Computed values

We ran GGA-PBEsol on Pb6Sn6S8Te3Se (Cm) and found that its density ρ is 6.945 g/cm3, its mean nearest-neighbour (NN) spacing is 2.922 angstrom, its unit-cell edge length a is 41.96 angstrom, its cell parameter along the b axis is 4.227 angstrom, its lattice parameter c is 7.320 angstrom and its conventional unit cell angle β is 99.98 deg.
When substitutional Y on the Sr site (16-fold site) in Sr5Ga9 intermetallic (R-3m, #166) (substituted fraction x = 1/10) is calculated with GGA-PBEsol, the substitutional energy is -0.34 eV.
We ran HSE06 hybrid DFT on Ag2ZnCl4 (silver zinc chloride) (I-4, #82) and found that its calculated width of the largest electronic gap close to EF is 3.847 eV and its calculated gap between the highest occupied and lowest unoccupied levels is 3.847 eV.
When a CaRhAsF(101) slab (P4/nmm, #129) (10.8 Å thick layer) is calculated with r2SCAN meta-GGA, the surface energy is 0.82 J/m².
We ran HSE06 hybrid DFT on the (11-20) surface of Fe2CoNi3 (P-3m1) (7.4 Å film) (remark: doubtful: it includes the strain energy of another functional's geometry) and found that its surface energy is 1.56 J/m².
We ran SCAN+rVV10 on a neutral Y vacancy in Y3Fe4Ga4 (I-42m) (33-atom cell) and found that its density of states within about 0.4 eV of the Fermi energy is 0.676 states/eV per atom and its electron spin polarization in an energy window around EF is -15.19 %.
When substitutional Ge on the Ga site in AgCd2GaSe4 (silver cadmium gallium selenide) (I-42m, #121) (substituted fraction x = 1/5) is calculated with r2SCAN meta-GGA (remark: doubtful: the moment doesn't fit the electron count, so bands are partly filled on this k-mesh), the calculated width of the largest electronic gap close to EF is 0.540 eV and the calculated gap between the highest occupied and lowest unoccupied levels is 0.000 eV. Experiment gives undoped AgCd2GaSe4 (phase not stated) a band gap of 1.74 eV (77 K, approximate value).
We ran r2SCAN meta-GGA on a (100) film of CoSn2 (about 13 Å thick, with Ge for the outermost Sn) and found that its workfunction is 4.68 eV.
When Ba2Y2SbAs (Cmcm, #63) is calculated with M11-L, the density of states within about 0.4 eV of the Fermi energy is 1.293 states/eV per atom.
When the (11-20) surface of Mn2AuN (manganese gold nitride) (R-3m, #166) (7.2 Å thick layer) is calculated with r2SCAN meta-GGA, the calculated electronic band gap is 0.00 eV.
When a neutral vacancy on the vanadium sublattice (site 1 of 5) in V12CuGe3 (vanadium copper germanide) (Pmmm, #47) (32 atoms per supercell) is calculated with r2SCAN meta-GGA, the average displacement of first-nearest-neighbor atoms away from the defect site is -0.002 angstrom and the maximum atomic displacement in the host lattice is 0.271 angstrom.
We ran TASK on Li2HOCl (P4mm) and found that its electron effective mass m* is 0.55 mₑ.
When the (110) surface of Zr4NbZn5 intermetallic (P4/mmm, #123) (4.8 Å thick layer) is calculated with PET-MAD-S 1.6 (machine-learned potential), the surface energy is 1.83 J/m².
When Ca2Pd4InSn intermetallic (P-3m1, #164) is calculated with HSE06 hybrid DFT, the density of states within about 0.4 eV of the Fermi energy is 0.374 states/eV per atom.
When the (110) surface of RuPtNi2Al2 (P4mm) (9.9 Å film) is calculated with r2SCAN-L (remark: doubtful: it includes the strain energy of another functional's geometry), the surface energy is 1.79 J/m².
When a neutral Rh vacancy (site 2 of 2) in RuRh3Al4 (Pmmm) (32-atom cell) is calculated with HSE06 hybrid DFT, the density of states within about 0.4 eV of the Fermi energy is 0.146 states/eV per atom.
When Sr3Au4Cu2 (C2/m) is calculated with GGA-PBEsol, the density of states within about 0.4 eV of the Fermi energy is 0.388 states/eV per atom.
We ran OFR2 on a neutral vacancy on the Ca sublattice in CaPdCd intermetallic (Pnma, #62) (relative to the pure elements, supercell of 24 atoms) (remark: doubtful: it includes the strain energy of another functional's geometry) and found that its formation energy E_f is 2.75 eV.
We ran r2SCAN meta-GGA on a neutral Sn-on-Ti antisite (11-fold site) in Ti6GaSn2 (P31m) (27-atom cell, from the pure elements) and found that its formation energy E_f is 1.79 eV.
We ran r2SCAN+D4 on substitutional As on the Te site (site 3 of 5) in a sheet of In2Ga4Te5Se (substituted fraction x = 1/15) (remark: doubtful) and found that its workfunction is 5.28 eV.
We ran rev-vdW-DF2 on a nanosheet of TiSn2S6 (titanium tin sulfide) and found that its CBM depth below vacuum is 6.43 eV.
We ran r2SCAN meta-GGA on Zr2SnSiTe2 (P-4m2, #115) and found that its unit-cell edge length a is 3.940 angstrom and its lattice parameter c is 8.825 angstrom.
When substitutional Zn on the Si site in beta-Si3N4 (substituted fraction x = 1/12) is calculated with DD-r2SCANH (remark: doubtful: the moment doesn't fit the electron count, so bands are partly filled on this k-mesh), the calculated width of the largest electronic gap close to EF is 4.075 eV, the calculated gap between the highest occupied and lowest unoccupied levels is 0.000 eV, the net spin magnetisation per cell is 1 μB and the maximum atom-resolved spin moment is 0.557 μB. Measurements on undoped Si3N4 (amorphous) find a band gap of 5.0 eV (stoichiometric).
When a (11-20)-oriented slab of CoNiCu3 intermetallic (approximately 7 Å thick) is calculated with GGA-PBEsol, the magnetic moment is 0.38 μB/atom.